Calculated properties

rock salt MgO, Hf_{Mg}, charge 0, spin 1, about C2h symmetry, nucleus: Mg with 6 O at 2.07 to 2.11 Å, 3.05 Å from the atom with the most spin, mean of 2 alike by HSE (remark: the isotropic part lacks core polarization) -> smallest-magnitude principal value of the ²⁵Mg hyperfine tensor -2.40 MHz, ²⁵Mg principal hyperfine coupling constant of intermediate magnitude -2.44 MHz, ²⁵Mg principal hyperfine coupling constant of largest magnitude -2.73 MHz
4H-SiC (space group P63mc, #186), P_{C}-Mg_{Si} associate, 4H polytype, charge +1, spin 1, on the quasi-cubic site of C and the quasi-cubic site of Si, about Cs symmetry, nucleus: Mg with 4 C at 2.02 to 2.44 Å and 1 P at 2.36 Å, part of the defect, 2.11 Å from the atom with the most spin by HSE (remark: the isotropic part lacks core polarization) -> smallest-magnitude principal value of the ²⁵Mg hyperfine tensor -0.35 MHz, ²⁵Mg principal hyperfine coupling constant of intermediate magnitude -3.08 MHz, ²⁵Mg principal hyperfine coupling constant of largest magnitude -6.13 MHz